{"compound": "low-density amorphous InGaZnO₄ (5.53 g/cm³)", "system": "O atom (bonded to 1 In and 2 Ga; 4.00 Å from the defect) at interstitial H (charge +1; as a hydroxyl; nearest metals Zn at 2.5 Å, Ga at 2.5 Å, Zn at 2.5 Å, Ga at 2.7 Å and Zn at 3.0 Å)", "method": "r2SCAN", "remark": "not checked against measurements; a learned potential made the glass; without the cell's charged background, about 0.2 eV higher per unit of positive charge; with the core hole its sign may differ", "initial-state O 1s core-level shift (CLS) from the mean O binding energy in the defect-free film [eV]": 0.36, "defect-induced initial-state shift in the O 1s binding energy of the same atom [eV]": 0.38}
{"compound": "amorphous phase of In-Ga-Zn-O with 2:1:1 cation stoichiometry", "system": "O atom (bonded to 2 In, 1 Ga and 1 Zn; 3.51 Å from the defect) at an O vacancy (charge 0; the missing O was bonded to 3 In and 1 Zn; nearest metals Zn at 1.7 Å, In at 1.8 Å, In at 2.2 Å, In at 2.6 Å and Zn at 3.5 Å)", "method": "r2SCAN", "remark": "not checked against measurements; a learned potential made the glass; with the core hole its sign may differ", "initial-state O 1s core-level shift (CLS) from the mean O binding energy in the defect-free film [eV]": 0.31, "defect-induced initial-state shift in the O 1s binding energy of the same atom [eV]": 0.07}
{"compound": "amorphous Ga-Zn-O with Ga:Zn = 1:2", "system": "O atom (bonded to 1 Ga and 2 Zn; 3.72 Å from the defect) at interstitial H (charge +1; as a hydroxyl; nearest metals Zn at 2.3 Å, Zn at 2.4 Å, Ga at 2.5 Å, Zn at 2.5 Å and Zn at 2.6 Å)", "method": "r2SCAN", "remark": "not checked against measurements; a learned potential made the glass; without the cell's charged background, about 0.2 eV higher per unit of positive charge; with the core hole its sign may differ", "initial-state O 1s core-level shift (CLS) from the mean O binding energy in the defect-free film [eV]": -0.17, "defect-induced initial-state shift in the O 1s binding energy of the same atom [eV]": 0.00}
{"compound": "amorphous In-Ga-Zn oxide (In:Ga:Zn = 10:1:1)", "system": "O atom (bonded to 2 In and 2 Zn; 3.44 Å from the defect) at an O vacancy holding two H (charge 0; as two H on metals; the missing O was bonded to 3 In and 1 Zn; nearest metals In at 2.1 Å, In at 2.2 Å, Zn at 2.3 Å, In at 3.1 Å and In at 3.2 Å)", "method": "r2SCAN", "remark": "not checked against measurements; a learned potential made the glass; with the core hole its sign may differ", "initial-state O 1s core-level shift (CLS) from the mean O binding energy in the defect-free film [eV]": -0.42, "defect-induced initial-state shift in the O 1s binding energy of the same atom [eV]": -0.40}
{"compound": "amorphous phase of In-Ga-Zn-O with 1:3:6 cation stoichiometry", "system": "O atom (bonded to 1 In and 3 Zn; 2.71 Å from the defect) at an O vacancy holding one H (charge +1; as H on metal; the missing O was bonded to 1 Ga and 3 Zn; nearest metals Zn at 1.7 Å, Zn at 1.9 Å, Zn at 2.2 Å, Ga at 2.9 Å and Zn at 2.9 Å)", "method": "r2SCAN", "remark": "not checked against measurements; a learned potential made the glass; without the cell's charged background, about 0.2 eV higher per unit of positive charge; with the core hole its sign may differ", "initial-state O 1s core-level shift (CLS) from the mean O binding energy in the defect-free film [eV]": -0.06, "defect-induced initial-state shift in the O 1s binding energy of the same atom [eV]": 0.20}
{"compound": "amorphous phase of In-Ga-Zn-O with 2:1:3 cation stoichiometry", "system": "O atom (bonded to 3 In and 1 Zn; 2.84 Å from the defect) at an O vacancy holding two H (charge +2; as one H on metal and a hydroxyl; the missing O was bonded to 1 In and 2 Zn; nearest metals Zn at 1.9 Å, In at 2.2 Å, Zn at 2.4 Å, In at 3.1 Å and Zn at 3.6 Å)", "method": "r2SCAN", "remark": "not checked against measurements; a learned potential made the glass; without the cell's charged background, about 0.2 eV higher per unit of positive charge; with the core hole its sign may differ", "initial-state O 1s core-level shift (CLS) from the mean O binding energy in the defect-free film [eV]": 0.43, "defect-induced initial-state shift in the O 1s binding energy of the same atom [eV]": 0.43}
{"compound": "glassy In₂O₃", "system": "O atom (bonded to 3 In; 2.75 Å from the defect) at an O vacancy holding one H (charge -1; as H on metal; the missing O was bonded to 3 In; nearest metals In at 1.4 Å, In at 1.9 Å, In at 2.3 Å, In at 3.1 Å and In at 3.8 Å)", "method": "r2SCAN", "remark": "not checked against measurements; a learned potential made the glass; metals trap two of the electrons, and in HSE06 such forms are almost never as stable as charge +1; without the cell's charged background, about 0.2 eV higher per unit of positive charge; with the core hole its sign may differ", "initial-state O 1s core-level shift (CLS) from the mean O binding energy in the defect-free film [eV]": -0.09, "defect-induced initial-state shift in the O 1s binding energy of the same atom [eV]": 0.00}
{"compound": "amorphous phase of In-Ga-Zn-O with 5:1:6 cation stoichiometry", "system": "O atom (bonded to 1 In, 1 Ga and 1 Zn; 2.75 Å from the defect) at interstitial H (charge +1; as a hydroxyl; nearest metals Zn at 2.5 Å, Zn at 2.6 Å, In at 2.6 Å, In at 2.6 Å and In at 2.8 Å)", "method": "r2SCAN", "remark": "not checked against measurements; a learned potential made the glass; without the cell's charged background, about 0.2 eV higher per unit of positive charge; with the core hole its sign may differ", "initial-state O 1s core-level shift (CLS) from the mean O binding energy in the defect-free film [eV]": 0.48, "defect-induced initial-state shift in the O 1s binding energy of the same atom [eV]": 0.04}
{"compound": "amorphous In-Ga-Zn oxide (In:Ga:Zn = 2:2:1)", "system": "O atom (bonded to 2 In and 1 Ga; to 2 In and 2 Ga without the defect; 2.96 Å from the defect) at interstitial H (charge +1; as a hydroxyl; nearest metals In at 2.4 Å, In at 2.6 Å, Ga at 2.7 Å, In at 3.1 Å and In at 3.3 Å)", "method": "r2SCAN", "remark": "not checked against measurements; a learned potential made the glass; includes a lasting rearrangement of the glass; without the cell's charged background, about 0.2 eV higher per unit of positive charge; with the core hole its sign may differ", "initial-state O 1s core-level shift (CLS) from the mean O binding energy in the defect-free film [eV]": -0.21, "defect-induced initial-state shift in the O 1s binding energy of the same atom [eV]": -0.37}
{"compound": "amorphous In-Ga-Zn oxide (In:Ga:Zn = 1:2:1)", "system": "O atom (bonded to 2 In and 2 Ga; 3.11 Å from the defect) at an O vacancy (charge 0; the missing O was bonded to 3 Ga; nearest metals Ga at 1.6 Å, Ga at 1.6 Å, Ga at 2.4 Å, Ga at 3.2 Å and Zn at 3.4 Å)", "method": "r2SCAN", "remark": "not checked against measurements; a learned potential made the glass; with the core hole its sign may differ", "initial-state O 1s core-level shift (CLS) from the mean O binding energy in the defect-free film [eV]": 0.40, "defect-induced initial-state shift in the O 1s binding energy of the same atom [eV]": 0.12}
{"compound": "amorphous Ga-Zn-O with Ga:Zn = 2:1", "system": "O atom (bonded to 3 Ga; 2.83 Å from the defect) at interstitial H (charge +1; as a hydroxyl; nearest metals Ga at 2.4 Å, Zn at 2.5 Å, Ga at 2.7 Å, Ga at 2.8 Å and Zn at 2.8 Å)", "method": "r2SCAN", "remark": "not checked against measurements; a learned potential made the glass; without the cell's charged background, about 0.2 eV higher per unit of positive charge; with the core hole its sign may differ", "initial-state O 1s core-level shift (CLS) from the mean O binding energy in the defect-free film [eV]": 0.42, "defect-induced initial-state shift in the O 1s binding energy of the same atom [eV]": 0.12}
{"compound": "amorphous In-Ga-Zn oxide (In:Ga:Zn = 5:1:3)", "system": "O atom (bonded to 3 In and 1 Zn; 2.88 Å from the defect) at an O vacancy (charge +2; the missing O was bonded to 3 In and 1 Zn; nearest metals Zn at 2.1 Å, In at 2.5 Å, In at 2.8 Å, In at 2.9 Å and Zn at 3.2 Å)", "method": "r2SCAN", "remark": "not checked against measurements; a learned potential made the glass; includes a lasting rearrangement of the glass; without the cell's charged background, about 0.2 eV higher per unit of positive charge; with the core hole its sign may differ", "initial-state O 1s core-level shift (CLS) from the mean O binding energy in the defect-free film [eV]": 0.08, "defect-induced initial-state shift in the O 1s binding energy of the same atom [eV]": 0.04}
{"compound": "amorphous phase of In-Ga-Zn-O with 1:3:2 cation stoichiometry", "system": "O atom (bonded to 1 In, 1 Ga and 1 Zn; 1.83 Å from the defect) at interstitial H (charge -1; as a hydroxyl; nearest metals Ga at 2.5 Å, Zn at 2.5 Å, Ga at 2.6 Å, In at 3.0 Å and Zn at 3.4 Å)", "method": "r2SCAN", "remark": "not checked against measurements; a learned potential made the glass; metals trap two of the electrons, and in HSE06 such forms are almost never as stable as charge +1; without the cell's charged background, about 0.2 eV higher per unit of positive charge; with the core hole its sign may differ", "initial-state O 1s core-level shift (CLS) from the mean O binding energy in the defect-free film [eV]": -0.01, "defect-induced initial-state shift in the O 1s binding energy of the same atom [eV]": 0.15}
{"compound": "amorphous In-Ga-Zn oxide (In:Ga:Zn = 3:1:2)", "system": "O atom (bonded to 4 Zn; 3.22 Å from the defect) at an O vacancy (charge +2; the missing O was bonded to 1 In and 2 Zn; nearest metals Zn at 2.2 Å, In at 2.6 Å, Zn at 2.9 Å, Zn at 3.2 Å and In at 3.2 Å)", "method": "r2SCAN", "remark": "not checked against measurements; a learned potential made the glass; without the cell's charged background, about 0.2 eV higher per unit of positive charge; with the core hole its sign may differ", "initial-state O 1s core-level shift (CLS) from the mean O binding energy in the defect-free film [eV]": 0.26, "defect-induced initial-state shift in the O 1s binding energy of the same atom [eV]": 0.36}
{"compound": "amorphous In-Zn oxide (In:Zn = 1:1)", "system": "O atom (bonded to 2 In and 2 Zn; 3.82 Å from the defect) at an O vacancy holding one H (charge +1; as H on metal; the missing O was bonded to 1 In and 3 Zn; nearest metals Zn at 1.7 Å, In at 2.2 Å, Zn at 2.4 Å, Zn at 2.5 Å and In at 3.3 Å)", "method": "r2SCAN", "remark": "not checked against measurements; a learned potential made the glass; without the cell's charged background, about 0.2 eV higher per unit of positive charge; with the core hole its sign may differ", "initial-state O 1s core-level shift (CLS) from the mean O binding energy in the defect-free film [eV]": 0.08, "defect-induced initial-state shift in the O 1s binding energy of the same atom [eV]": -0.01}